## Ca5YIn6 [Immm]
DFT-r2SCAN results
elastic modulus c11: 86.2 GPa
elastic modulus c12: 34.7 GPa
elastic modulus c13: 2.9 GPa
elastic modulus c22: 54.1 GPa
elastic modulus c23: 35.5 GPa
elastic modulus c33: 86.5 GPa

## SrMgB2O5 [P21/c]
DFT-r2SCAN results
elastic modulus c44: 66.3 GPa
elastic modulus c55: 26.7 GPa
elastic modulus c66: 19.3 GPa
elastic modulus c15: -3.7 GPa
elastic modulus c25: -9.4 GPa
elastic modulus c35: -1.1 GPa

## Yb2Ag7 [Cmcm, orthorhombic]
DFT-r2SCAN results
elastic modulus c44: 25.7 GPa
elastic modulus c55: 27.5 GPa
elastic modulus c66: 29.3 GPa

## Co4Ni7Pt [P-1, triclinic]
DFT-r2SCAN results
elastic modulus c11: 404 GPa
elastic modulus c12: 159 GPa
elastic modulus c13: 113 GPa
elastic modulus c22: 376 GPa
elastic modulus c23: 132 GPa
elastic modulus c33: 417 GPa

## Ag2NiPdO4 [P2/m, monoclinic]
r²SCAN+U results
elastic modulus c11: 198 GPa
elastic modulus c12: 82.2 GPa
elastic modulus c13: 107 GPa
elastic modulus c22: 218 GPa
elastic modulus c23: 109 GPa
elastic modulus c33: 380 GPa

## C12H8MnN6O5 [P-1, triclinic]
r²SCAN+rVV10 results
elastic modulus c24: 11.4 GPa
elastic modulus c25: -2.0 GPa
elastic modulus c26: -3.6 GPa
elastic modulus c34: 17.7 GPa
elastic modulus c35: 8.1 GPa
elastic modulus c36: -1.8 GPa

## Y5ZrRh6 [Immm, orthorhombic]
DFT-r2SCAN results
elastic modulus c44: 37.6 GPa
elastic modulus c55: 28.4 GPa
elastic modulus c66: 38.2 GPa

## Y2Pt4InSi3 [P-4m2, tetragonal]
DFT-r2SCAN results
elastic modulus c11: 202 GPa
elastic modulus c12: 94.7 GPa
elastic modulus c13: 147 GPa
elastic modulus c33: 204 GPa
elastic modulus c44: 54.5 GPa
elastic modulus c66: 20.7 GPa

## manganese tungstate [P2/c, monoclinic]
r²SCAN+U results
elastic modulus c11: 207 GPa
elastic modulus c12: 97.6 GPa
elastic modulus c13: 110 GPa
elastic modulus c22: 188 GPa
elastic modulus c23: 95.5 GPa
elastic modulus c33: 271 GPa

## Sr2InNbO6 [C2/m, monoclinic]
DFT-r2SCAN results
elastic modulus c11: 273 GPa
elastic modulus c12: 89.6 GPa
elastic modulus c13: 116 GPa
elastic modulus c22: 264 GPa
elastic modulus c23: 109 GPa
elastic modulus c33: 273 GPa

## TiCoRhCu [Pmmm]
DFT-r2SCAN results
elastic modulus c11: 245 GPa
elastic modulus c12: 163 GPa
elastic modulus c13: 158 GPa
elastic modulus c22: 309 GPa
elastic modulus c23: 124 GPa
elastic modulus c33: 285 GPa

## YNi4Zn [Cmmm, orthorhombic]
DFT-r2SCAN results
elastic modulus c11: 244 GPa
elastic modulus c12: 103 GPa
elastic modulus c13: 105 GPa
elastic modulus c22: 237 GPa
elastic modulus c23: 88.6 GPa
elastic modulus c33: 284 GPa

## PbSn3Te4 [Pm-3m, cubic]
r²SCAN+rVV10 results
elastic modulus c11: 132 GPa
elastic modulus c12: 2.6 GPa
elastic modulus c44: 16.0 GPa

## ZnAl2Te2Se2 [P1, triclinic]
r²SCAN+rVV10 results
elastic modulus c45: -0.1 GPa
elastic modulus c46: 0.7 GPa
elastic modulus c56: 0.2 GPa

## YPb3 [Pm-3m]
DFT-r2SCAN results
remark: elastically unstable
elastic modulus c11: 52.4 GPa
elastic modulus c12: 56.0 GPa
elastic modulus c44: 18.9 GPa

## Sc6SeS3 [P2_1/m, monoclinic]
DFT-r2SCAN results
elastic modulus c11: 161 GPa
elastic modulus c12: 52.1 GPa
elastic modulus c13: 56.5 GPa
elastic modulus c22: 167 GPa
elastic modulus c23: 55.5 GPa
elastic modulus c33: 137 GPa

## YCuSnS3 [P2_1/m, monoclinic]
DFT-r2SCAN results
elastic modulus c46: 3.8 GPa

## CrRu [Cmmm]
DFT-r2SCAN results
elastic modulus c11: 294 GPa
elastic modulus c12: 194 GPa
elastic modulus c13: 87.3 GPa
elastic modulus c22: 305 GPa
elastic modulus c23: 174 GPa
elastic modulus c33: 347 GPa

## nickel hydrazinium sulfate [P-1, triclinic]
r²SCAN+U+rVV10 results
elastic modulus c24: -3.7 GPa
elastic modulus c25: 1.5 GPa
elastic modulus c26: 13.9 GPa
elastic modulus c34: -1.0 GPa
elastic modulus c35: 2.8 GPa
elastic modulus c36: -1.7 GPa

## TiSi2O6 [C2/c]
DFT-r2SCAN results
elastic modulus c46: -5.0 GPa

## CrWF6 [R-3, rhombohedral]
r²SCAN+U results
elastic modulus c11: 60.1 GPa
elastic modulus c12: -0.8 GPa
elastic modulus c13: 32.3 GPa
elastic modulus c33: 72.8 GPa
elastic modulus c44: 53.7 GPa
elastic modulus c14: -28.1 GPa

## LaYAg4 [Cmmm, orthorhombic]
DFT-r2SCAN results
elastic modulus c11: 121 GPa
elastic modulus c12: 62.8 GPa
elastic modulus c13: 23.8 GPa
elastic modulus c22: 112 GPa
elastic modulus c23: 65.9 GPa
elastic modulus c33: 121 GPa

## CaCo4B4 [P42/n]
DFT-r2SCAN results
elastic modulus c11: 336 GPa
elastic modulus c12: 138 GPa
elastic modulus c13: 104 GPa
elastic modulus c33: 518 GPa
elastic modulus c44: 120 GPa
elastic modulus c66: 143 GPa

## yttrium bromide [R-3, rhombohedral]
r²SCAN+rVV10 results
elastic modulus c11: 27.7 GPa
elastic modulus c12: 13.0 GPa
elastic modulus c13: 4.1 GPa
elastic modulus c33: 19.9 GPa
elastic modulus c44: 5.1 GPa
elastic modulus c14: 0.0 GPa